When layered hexagonal AlN co-doped with 25 cat% Mg and 12.5 cat% V, held flat (stress-free, Al<sub>30</sub>Mg<sub>12</sub>V<sub>6</sub>N<sub>48</sub> SQS supercell, one configuration) is calculated with DFT-LDA (remark: not checked against measurements), the lattice constant a is 3.342 Å and the lattice constant c is 4.137 Å.

When CH<sub>3</sub>* on CO-precovered Mo(110), 12.5 CO nm⁻² (in-plane cell area 1.12 nm²) is calculated with rev-vdW-DF2, the shortest bond from adsorbate C to surface Mo is 2.29 Å, the shortest bond from adsorbate H to surface Mo is 2.13 Å and the longest C-H bond length within the adsorbate is 1.13 Å.

When interstitial H (charge 0; as H on metal; nearest metals Zn at 1.8 Å, Zn at 1.8 Å, Zn at 2.6 Å, Zn at 2.7 Å and Zn at 3.1 Å) in Ga-Zn-O in the amorphous phase (Ga:Zn at. ratio 1:5) is calculated with HSE06 hybrid DFT (remark: not checked against measurements; a learned potential made the glass; the structure isn't a minimum in HSE06), the energy relative to the mean of the two neighbouring charge states (positive if this form is never stable, counting only the hydride at -1) is 2.25 eV.

When the gas-phase dissociative ionization e⁻ + Cr(CO)5(PF3) → Cr(CO)4(PF3) + CO⁺ + 2 e⁻ is calculated with B2GP-PLYP-D3(BJ)//ωB97X-D3(BJ) (remark: not checked against measurements), the thermochemical threshold energy at 0 K is 16.15 eV.

When O-deficient site (V_O) with added S close to the a-SiO<sub>2</sub>/a-InGaZnO<sub>4</sub> interface (depth in a-InGaZnO<sub>4</sub> = 1.3 Å, relative to interface 1) is calculated with HSE06 hybrid DFT (remark: one site in one model; a metastable level; the glass itself may hold the carrier; includes a wider rearrangement of the stack; an unsure charge correction; this method missed its lab check), the transition level above valence band of amorphous InGaZnO4 (+4/+3) is 2.43 eV.

We ran B3LYP-D4/C-PCM on TS2 for cleavage of the Ti–O bond of the TiO<sub>2</sub> model cluster Ti(OH)<sub>2</sub>F-OTi(OH)<sub>3</sub> by HCl in water (3 further explicit waters, etchant at 1 mol/L, its parts already together, a path on which the metal first binds the new group; at this point: Ti-O breaks) and found that its Ti-O distance (bond to the leaving group) is 3.231 Å and its magnitude of the imaginary frequency is 74 cm-1.

We ran r2SCAN meta-GGA on Be on Al's site next to interstitial H in zinc-blende AlAs [F-43m] (charge 0) (remark: such values missed their lab check; one k-point can split like atoms by about 0.3 eV) and found that its initial-state As 3d binding-energy shift from the perfect crystal (one atom 2.4 Å from the defect's centre) is 0.64 eV and its initial-state As 3d binding-energy shift from the perfect crystal (mean over 3 atoms 2.5 Å from the defect's centre) is -0.15 eV.

When platinum dialuminide (PtAl<sub>2</sub>) [Fm-3m] (C1 (fluorite) structure, balanced biaxial tensile strain in (100), out-of-plane lattice spacing relaxed) is calculated with r2SCAN meta-GGA (remark: not checked against measurements; approximate; only a few wavevectors were tested), the true stress at the first instability (an elastic one) is 17.9 GPa and the engineering biaxial strain at the first instability is 11.5 %.

When the band of the bend of OH bonded to two Hf (the 2nd highest in wavenumber of 4 such; one mode per cell) at the reacting site before the step O-H* + HfCl4 → O-HfCl3* + HCl on amorphous HfO<sub>2</sub> with 6.7 OH/nm² (in-plane cell area of 1.2 nm²) is calculated with DFT (PBEsol) (remark: not checked against measurements; one small patch, and a learned potential made the glass), the infrared intensity (per cell, field normal to the surface) is 0.1 km/mol.

We ran rev-vdW-DF2 on interstitial boron under the surface of ferromagnetic nickel(100) (1.8 × 10¹⁴ B atoms/cm², most stable position down to a depth of 2.15 Å) (remark: a host atom moved far off its site) and found that its vibrational frequency of B in the fixed host (lowest of three modes) is 426 cm⁻¹, its vibrational frequency of B in the fixed host (middle of three modes) is 525 cm⁻¹ and its vibrational frequency of B in the fixed host (highest of three modes) is 641 cm⁻¹.

We ran transition-state theory on HSE06-D3(BJ)//r2SCAN+rVV10 with a ωB97M-V cluster correction on the etch step H(g) → H (on the site's own Si), with the surface's Si-C parted (the first reaction of H• near the Si-O back bond of (*CH2)2(*O)SiF; CH2 in place of two of the site's O neighbours) on α-cristobalite SiO2(101) with 4.9 single silanols per nm² (1.63 nm² cell) (remark: r2SCAN+rVV10 missed its lab check on barriers; another bond may react more easily; semilocal DFT tends to lower or remove radicals' barriers) and found that its log10 of the rate of crossing the barrier in s⁻¹ (from the gas at 1 Torr, per free site, 25 °C) is -11.3, its log10 of the rate of crossing the barrier in s⁻¹ (from the gas at 1 Torr, per free site, 250 °C) is -4.4 and its log10 of the rate of crossing the barrier in s⁻¹ (from the gas at 1 Torr, per free site, 600 °C) is -0.8.

We ran ωB97X-D3(BJ) on the vapor-phase ligand metathesis of Rh(CH<sub>2</sub>CHCH<sub>2</sub>)<sub>3</sub> with GeH<sub>4</sub> giving RhH(CH<sub>2</sub>CHCH<sub>2</sub>)<sub>2</sub> and GeH<sub>3</sub>CH<sub>2</sub>CHCH<sub>2</sub> and found that its Rh-C distance (reacting bond in the first reactant) is 2.13 Å, its Rh-C Mayer bond order (reacting bond in the first reactant) is 1.77, its Hirshfeld charge on the Rh in the first reactant is 0.39 e, its Ge-H distance (reacting bond in the second reactant) is 1.53 Å, its Ge-H Mayer bond order (reacting bond in the second reactant) is 0.96 and its Hirshfeld charge on the Ge in the second reactant is 0.24 e.

When Ar trapped at a vacancy of C in WC [P-6m2] (Ar next to 6 W and 8 C) is calculated with r2SCAN meta-GGA, the shortest Ar-W distance is 2.34 Å, the shortest Ar-C distance is 2.82 Å and the distance of Ar from the nearest ideal C site (a vacated one) is 0.00 Å.

When a Ga atom (neighbours O at 1.82, 1.83 and 1.87 Å; H at 1.65 Å; nearest metal Ga at 3.07 Å; 1.65 Å from the defect) at interstitial H (charge -1; as H on metal; nearest metals Ga at 1.7 Å, In at 2.1 Å, Zn at 3.5 Å, Ga at 3.6 Å and Ga at 3.8 Å) in amorphous In-Ga-Zn-O (In:Ga:Zn = 1:2:1) is calculated with r2SCAN meta-GGA (remark: not checked against measurements; a learned potential made the glass; usually not the lowest form at this charge; includes a lasting rearrangement of the glass; without the cell's charged background, about 0.2 eV higher per unit of positive charge; with the core hole its sign may differ), the initial-state Ga 1s binding-energy shift (relative to its element's mean in the defect-free film) is -0.10 eV and the initial-state Ga 1s binding-energy shift (relative to the same atom without the defect) is -0.20 eV.

We ran r2SCAN meta-GGA on C-site Sn (Sn<sub>C</sub>) in zirconium carbide (ZrC) [Fm-3m] (remark: not checked against measurements) and found that its solution energy (against bulk Sn and diamond) is 5.83 eV.

When a surface Co atom (bonded to 9 Co, and to Cl of the adsorbate; 0.1 Å above the adsorbate-free surface's top heavy atom; one of 4 alike) beside intact adsorbed TaCl5 on bare Co(0001) slab (at a coverage of 1.19/nm²) is calculated with PBEsol ΔSCF on r2SCAN+rVV10 geometries (remark: its lab check passed, but had no case like this; about the mean of a spin-split line), the core-level Co 2p3/2 binding-energy shift (relative to the substrate's own line) is -0.22 eV.

We ran rev-vdW-DF2 on a PtS<sub>2</sub> monolayer on a polar α-In<sub>2</sub>Se<sub>3</sub> monolayer (2×2 on √3×√3 R30°, polar layer lattice-matched by strain and polarized toward PtS<sub>2</sub>, contact on its tetrahedral side) (remark: not checked against measurements; sensitive to the choice of valence shells) and found that its interlayer binding energy is 13.66 meV/Å² and its interlayer spacing between the facing atomic planes is 3.270 Å.

We ran r2SCAN meta-GGA on Os diffusing by the vacancy mechanism in hafnium nitride (HfN) [Fm-3m] (substitutional on the Hf site, paired with V_Hf) and found that its Bader charge of Os (at the transition state) is -0.31 e, its magnetic moment of Os (at the transition state) is 0 μB, its relaxation volume (at the transition state) is 6.9 Å³, its shortest Os-N distance (at the transition state) is 1.98 Å and its shortest Os-Hf distance (at the transition state) is 2.57 Å.

We ran r2SCAN on HSE06 geometries on the C-S pair (C<sub>Si</sub>–S<sub>C</sub>) in 4H-silicon carbide (4H polytype, charge +1, spin 1/2, on the hexagonal site of C and the quasi-cubic site of Si, about Cs symmetry, nucleus: Si with 4 C at 1.87 to 1.95 Å, 3.06 Å from the atom with the most spin, mean of 2 alike) (remark: the isotropic part lacks core polarization) and found that its isotropic ²⁹Si hyperfine coupling a is -21.0 MHz and its axial ²⁹Si hyperfine coupling b (A∥ = a + 2b) is -1.88 MHz.

We ran r2SCAN meta-GGA on an O atom (bonded to 2 In and 2 Zn at 1.90 to 2.23 Å) in amorphous In-Ga-Zn-O (In:Ga:Zn = 2:3:1) (no defects, quench #6) (remark: such values missed their lab check; a learned potential made the glass) and found that its quadrupole coupling C_Q of ¹⁷O is -1.75 MHz and its field-gradient asymmetry η is 0.50.

When In on C's site in Ti2CN [I41/amd] (an ordered alloy) is calculated with RPBE on r2SCAN geometries (remark: not checked against measurements), the solution energy (against bulk In and diamond) is 8.32 eV.

When Al-site Ir (Ir<sub>Al</sub>) in GaAl<sub>7</sub>N<sub>8</sub> [Cm] (ordered-alloy cell, site 4b, N coordination number 4, mean interatomic distance to these N atoms 1.89 Å) is calculated with HSE06 hybrid DFT, the distance from the Ir atom to its nearest neighbour, N (charge +2) is 1.91 Å, the displacement of the Ir atom from the lattice site (charge +2) is 0.16 Å, the distance from the Ir atom to its nearest neighbour, N (charge +1) is 1.97 Å, the displacement of the Ir atom from the lattice site (charge +1) is 0.19 Å, the distance from the Ir atom to its nearest neighbour, N (charge 0) is 2.04 Å and the displacement of the Ir atom from the lattice site (charge 0) is 0.13 Å.

When Cd-substituted InAlP<sub>2</sub> (P-4m2, 3.12% of In atoms replaced, dopant density 3.4×10²⁰ cm⁻³) (periodically doped ordered alloy, neutral impurities, r2SCAN cell parameters from before doping, excluding SOC) is calculated with r2SCAN meta-GGA (remark: not checked against measurements), the dopant scattering potential for holes (rms matrix element times cell volume, between states 0.48 Å⁻¹ apart and 0.17 eV from the band edge) is 200 eV Å³.

We ran r2SCAN meta-GGA on an O atom (bonded to 3 Ga; 2.48 Å from the defect) at an O vacancy holding two H (charge 0; as two H on metals; the missing O was bonded to 1 In and 2 Ga; nearest metals Ga at 2.0 Å, In at 2.0 Å, Ga at 2.4 Å, Ga at 3.0 Å and Ga at 3.2 Å) in In-Ga-O in the amorphous phase (In:Ga at. ratio 1:5) (remark: not checked against measurements; a learned potential made the glass; with the core hole its sign may differ) and found that its initial-state O 1s binding-energy shift (relative to its element's mean in the defect-free film) is 0.23 eV and its initial-state O 1s binding-energy shift (relative to the same atom without the defect) is 0.26 eV.